Computed values

r2SCAN predicts that Mo1 Si2 (I4/mmm, tetragonal) (C11b structure, uniaxial tension along [001], all other stress components relaxed) (remark: past the first instability in r2SCAN) has a volumetric strain at a tensile strain of 10% of 6.6 %, a volumetric strain at a tensile strain of 12.5% of 8.2 %, a volumetric strain at a tensile strain of 15% of 9.9 %, a volumetric strain at a tensile strain of 17.5% of 11.7 %, a volumetric strain at a tensile strain of 20% of 13.5 % and a volumetric strain at a tensile strain of 22.5% of 15.4 %.

r2SCAN predicts that SiO2 (P3121) (α-quartz structure, in tension along [2-1-13], other stresses relaxed) (remark: the indices depend on the axes' setting, which may be turned 180° about c from the usual one) has a volumetric strain at a tensile strain of 31.2% of 10.3 % and a volumetric strain at a tensile strain of 31.9% of 9.6 %.

r2SCAN predicts that Ga2O3 (C2/m) (β-gallia-type structure, axes b < c < a, β = 104°, in tension along [100], other stresses relaxed) has a volumetric strain at a tensile strain of 1% of 0.4 %, a volumetric strain at a tensile strain of 2.5% of 0.9 %, a volumetric strain at a tensile strain of 5% of 2.0 %, a volumetric strain at a tensile strain of 7.5% of 3.1 %, a volumetric strain at a tensile strain of 8.8% of 3.7 % and a volumetric strain at a tensile strain of 10% of 4.5 %.

r2SCAN gives Si (Fd3̄m, cubic) (uniaxial tension along [100] superimposed on a constant hydrostatic pressure of 4 GPa, other stress components relaxed, stress and strain relative to the hydrostatic state) a volumetric strain at a tensile strain of 30% of 8.3 %.

r2SCAN gives N1 Ta1 (Fm3̄m, cubic) (pure shear stress on the (110) plane in the [11̄0] direction) (remark: in r2SCAN the structure is unstable, or nearly so, even before it's strained) a ΔV/V0 at shear strain γ = 14% of 3.2 % and a ΔV/V0 at shear strain γ = 17.5% of 4.4 %.

r2SCAN predicts that In1 P1 (F4̄3m, cubic) ((111)[112̄] shear at a constant hydrostatic pressure of 8 GPa, other stress components relaxed, stress and strain relative to the hydrostatic state) has a ΔV/V0 at shear strain γ = 21% of -1.6 %, a ΔV/V0 at shear strain γ = 24.5% of -2.2 %, a ΔV/V0 at shear strain γ = 28% of -2.9 %, a ΔV/V0 at shear strain γ = 31.5% of -3.6 % and a ΔV/V0 at shear strain γ = 35% of -4.5 %.

r2SCAN predicts that an ordered alloy formed by replacing 1 out of every 6 Al atoms with Ga in Al1 N1 (P6₃mc, hexagonal) (B4 parent lattice, cell formula Al₅GaN₆, cell symmetry P31m, total charge 0, tensile axis [0001], uniaxial stress conditions) has a volumetric strain at a tensile strain of 15% of 12.1 %, a volumetric strain at a tensile strain of 16.2% of 13.5 % and a volumetric strain at a tensile strain of 17.5% of 15.4 %.

r2SCAN gives Ta (Im3̄m, cubic) (uniaxial tension along [111] superimposed on a constant hydrostatic pressure of 8 GPa, other stress components relaxed, stress and strain relative to the hydrostatic state) a volumetric strain at a tensile strain of 1% of 0.3 %, a volumetric strain at a tensile strain of 2.5% of 0.9 %, a volumetric strain at a tensile strain of 5% of 1.7 %, a volumetric strain at a tensile strain of 7.5% of 2.3 %, a volumetric strain at a tensile strain of 8.8% of 2.4 % and a volumetric strain at a tensile strain of 10% of 2.5 %.

r2SCAN predicts that N4 Si3 (P6₃/m, hexagonal) (β-Si₃N₄ type, strained along the (101̄0) normal, no transverse cell relaxation) has a volumetric strain at a tensile strain of 1.2% of 1.2 %, a volumetric strain at a tensile strain of 3% of 3.0 %, a volumetric strain at a tensile strain of 6% of 6.0 %, a volumetric strain at a tensile strain of 9% of 9.0 %, a volumetric strain at a tensile strain of 12% of 12.0 % and a volumetric strain at a tensile strain of 15% of 15.0 %.

r2SCAN predicts that an ordered alloy with Sc on 1 of 8 Ga sites in GaAs (F-43m) (neutral Ga7ScAs8 cell of symmetry F-43m, in tension along [111], other stresses relaxed) has a volumetric strain at a tensile strain of 1% of 0.5 %, a volumetric strain at a tensile strain of 2.5% of 1.4 %, a volumetric strain at a tensile strain of 5% of 2.8 %, a volumetric strain at a tensile strain of 7.5% of 4.3 %, a volumetric strain at a tensile strain of 10% of 6.0 % and a volumetric strain at a tensile strain of 12.5% of 7.8 %.

r2SCAN gives Al2 O3 (R3̄c, rhombohedral) (corundum phase, strained along the (101̄0) normal, zero transverse strain) a volumetric strain at a tensile strain of 15% of 15.0 % and a volumetric strain at a tensile strain of 18% of 18.0 %.

r2SCAN predicts that C (Fd3̄m, cubic) (uniaxial tension along [100] superimposed on a constant hydrostatic pressure of 4 GPa, other stress components relaxed, stress and strain relative to the hydrostatic state) has a volumetric strain at a tensile strain of 1% of 0.8 %, a volumetric strain at a tensile strain of 2.5% of 2.0 %, a volumetric strain at a tensile strain of 5% of 4.2 %, a volumetric strain at a tensile strain of 7.5% of 6.5 %, a volumetric strain at a tensile strain of 10% of 8.8 % and a volumetric strain at a tensile strain of 12.5% of 11.3 %.

r2SCAN gives Cu (Fm3̄m, cubic) (under [210] uniaxial tensile stress) a volumetric strain at a tensile strain of 1% of 0.2 %, a volumetric strain at a tensile strain of 2.5% of 0.7 %, a volumetric strain at a tensile strain of 5% of 1.3 %, a volumetric strain at a tensile strain of 6.2% of 1.5 %, a volumetric strain at a tensile strain of 7.5% of 1.7 % and a volumetric strain at a tensile strain of 8.8% of 1.7 %.

r2SCAN gives Ru (P6₃/mmc, hexagonal) (under uniaxial compression along [101̄0], all other stress components relaxed) (remark: past the first instability in r2SCAN) a (V − V0)/V0 at 11% strain in compression of -4.1 %, a (V − V0)/V0 at 12% strain in compression of -3.8 %, a (V − V0)/V0 at 12.2% strain in compression of -3.7 %, a (V − V0)/V0 at 12.5% strain in compression of -3.4 % and a (V − V0)/V0 at 12.8% strain in compression of -3.3 %.

r2SCAN predicts that Pt2Si (I4/mmm) (in tension along [110], other stresses relaxed) has a volumetric strain at a tensile strain of 1% of 0.4 %, a volumetric strain at a tensile strain of 1.75% of 0.7 % and a volumetric strain at a tensile strain of 2.1% of 0.8 %.

r2SCAN gives an ordered alloy formed by replacing 1 out of every 6 Ga atoms with Sc in Ga1 N1 (P6₃mc, hexagonal) (B4 parent lattice, cell formula Ga₅ScN₆, cell symmetry P31m, total charge 0, tensile axis [0001], uniaxial stress conditions) a volumetric strain at a tensile strain of 1% of 0.5 %, a volumetric strain at a tensile strain of 2.5% of 1.3 %, a volumetric strain at a tensile strain of 5% of 2.7 %, a volumetric strain at a tensile strain of 7.5% of 4.3 %, a volumetric strain at a tensile strain of 10% of 6.0 % and a volumetric strain at a tensile strain of 12.5% of 8.0 %.

r2SCAN predicts that Al (Fm-3m) (under a constant hydrostatic pressure of 8 GPa, in tension along [100], other stresses relaxed, stress and strain counted from the hydrostatic state) has a volumetric strain at a tensile strain of 1% of 0.4 %, a volumetric strain at a tensile strain of 2.5% of 1.0 %, a volumetric strain at a tensile strain of 5% of 2.1 %, a volumetric strain at a tensile strain of 7.5% of 3.4 %, a volumetric strain at a tensile strain of 10% of 4.8 % and a volumetric strain at a tensile strain of 12.5% of 6.2 %.

r2SCAN gives an ordered alloy formed by replacing 1 out of every 8 Ge atoms with Si in Ge (Fd3̄m, cubic) (charge-neutral Ge₇Si cell with P4̄3m symmetry, sheared on the (111) plane in the [112̄] direction, remaining stresses relaxed to zero) a ΔV/V0 at shear strain γ = 35% of -3.1 %.

r2SCAN gives N1 Ti1 (Fm3̄m, cubic) (under uniaxial strain perpendicular to (110), in-plane lattice parameters fixed) (remark: run without spin, though a magnetic state lies lower at the highest stress) a volumetric strain at a tensile strain of 1.2% of 1.2 %, a volumetric strain at a tensile strain of 3% of 3.0 % and a volumetric strain at a tensile strain of 6% of 6.0 %.

r2SCAN gives Ba1 O3 Ti1 (P4mm, tetragonal) (tetragonal perovskite structure, in tension along [110], other stresses relaxed) (remark: in r2SCAN the structure is unstable, or nearly so, even before it's strained) a volumetric strain at a tensile strain of 45% of 34.1 %, a volumetric strain at a tensile strain of 47.5% of 36.6 %, a volumetric strain at a tensile strain of 50% of 38.8 % and a volumetric strain at a tensile strain of 52.5% of 41.0 %.

r2SCAN predicts that La2 O3 (P3̄m1, trigonal) (A-type structure, in shear on (0001) along [-12-10], other stresses relaxed) (remark: the structure may change to another form before the highest stress; the indices depend on the axes' setting, which may be turned 180° about c from the usual one) has a ΔV/V0 at shear strain γ = 45.5% of 10.7 % and a ΔV/V0 at shear strain γ = 49% of 11.1 %.

r2SCAN predicts that Co1 Si2 (Fm3̄m, cubic) (fluorite structure, uniaxial compression along [110], other stress components relaxed) (remark: past the first instability in r2SCAN) has a (V − V0)/V0 at 6% strain in compression of -1.3 %, a (V − V0)/V0 at 8% strain in compression of -1.6 %, a (V − V0)/V0 at 10% strain in compression of -2.0 %, a (V − V0)/V0 at 12% strain in compression of -2.6 %, a (V − V0)/V0 at 12.5% strain in compression of -2.6 % and a (V − V0)/V0 at 13% strain in compression of -2.7 %.

r2SCAN gives Hf1 O2 (P2₁/c, monoclinic) (baddeleyite form, lattice parameters a < b < c, monoclinic angle β = 100°, under (011)[100] shear stress only) (remark: past the peak, where the crystal may have given way) a ΔV/V0 at shear strain γ = 12.2% of 1.2 %.

r2SCAN gives NiAl (Pm-3m) (under a constant hydrostatic pressure of 8 GPa, in tension along [100], other stresses relaxed, stress and strain counted from the hydrostatic state) a volumetric strain at a tensile strain of 1% of 0.2 %, a volumetric strain at a tensile strain of 2.5% of 0.5 %, a volumetric strain at a tensile strain of 5% of 1.0 %, a volumetric strain at a tensile strain of 7.5% of 1.3 %, a volumetric strain at a tensile strain of 10% of 1.7 % and a volumetric strain at a tensile strain of 12.5% of 2.1 %.

r2SCAN gives Pt (Fm3̄m, cubic) (pure shear stress on the (001) plane in the [100] direction) (remark: a lower, probably false magnetic state was set aside) a ΔV/V0 at shear strain γ = 1.4% of 0.0 %, a ΔV/V0 at shear strain γ = 2.4% of 0.0 %, a ΔV/V0 at shear strain γ = 3% of 0.1 %, a ΔV/V0 at shear strain γ = 3.5% of 0.1 %, a ΔV/V0 at shear strain γ = 4.4% of 0.1 % and a ΔV/V0 at shear strain γ = 4.7% of 0.2 %.

r2SCAN predicts that Al1 Ru1 (Pm3̄m, cubic) (uniaxial tension along [111] superimposed on a constant hydrostatic pressure of 4 GPa, other stress components relaxed, stress and strain relative to the hydrostatic state) (remark: run without spin, though a magnetic state lies lower at the highest stress; past the first instability in r2SCAN) has a volumetric strain at a tensile strain of 30% of 11.7 %.

r2SCAN gives Mo (Im-3m) (in tension along [221], other stresses relaxed) a volumetric strain at a tensile strain of 1% of 0.3 %, a volumetric strain at a tensile strain of 2.5% of 0.9 %, a volumetric strain at a tensile strain of 5% of 1.9 %, a volumetric strain at a tensile strain of 7.5% of 2.9 %, a volumetric strain at a tensile strain of 10% of 3.8 % and a volumetric strain at a tensile strain of 12.5% of 4.7 %.

r2SCAN gives Nb (Im-3m) (in shear on (123) along [-1-11], other stresses relaxed) (remark: the structure may change to another form before the highest stress) a ΔV/V0 at shear strain γ = 17.5% of 0.8 %, a ΔV/V0 at shear strain γ = 21% of 1.2 %, a ΔV/V0 at shear strain γ = 22.8% of 1.3 % and a ΔV/V0 at shear strain γ = 24.5% of 1.5 %.

r2SCAN gives Ir (Fm3̄m, cubic) (under uniaxial compression along [111], all other stress components relaxed) a (V − V0)/V0 at 0.8% strain in compression of -0.5 %, a (V − V0)/V0 at 2% strain in compression of -1.1 %, a (V − V0)/V0 at 4% strain in compression of -2.2 %, a (V − V0)/V0 at 6% strain in compression of -3.0 % and a (V − V0)/V0 at 8% strain in compression of -3.7 %.

r2SCAN predicts that N1 Zr1 (Fm3̄m, cubic) (pure shear stress on the (111) plane in the [112̄] direction) (remark: past the first instability in r2SCAN) has a ΔV/V0 at shear strain γ = 49% of 19.3 % and a ΔV/V0 at shear strain γ = 52.5% of 22.4 %.

r2SCAN predicts that CeO2 (Fm-3m) (fluorite-type structure, in shear on (001) along [110], other stresses relaxed) (remark: past the first instability in r2SCAN) has a ΔV/V0 at shear strain γ = 24.5% of 3.9 %, a ΔV/V0 at shear strain γ = 28% of 5.0 %, a ΔV/V0 at shear strain γ = 29.8% of 5.7 %, a ΔV/V0 at shear strain γ = 31.5% of 6.2 % and a ΔV/V0 at shear strain γ = 35% of 7.7 %.

r2SCAN predicts that Au (Fm3̄m, cubic) (pure shear stress on the (110) plane in the [11̄0] direction) has a ΔV/V0 at shear strain γ = 1.4% of 0.0 %, a ΔV/V0 at shear strain γ = 3.5% of 0.0 %, a ΔV/V0 at shear strain γ = 7% of 0.1 %, a ΔV/V0 at shear strain γ = 10.5% of 0.2 %, a ΔV/V0 at shear strain γ = 12.2% of 0.2 % and a ΔV/V0 at shear strain γ = 14% of 0.2 %.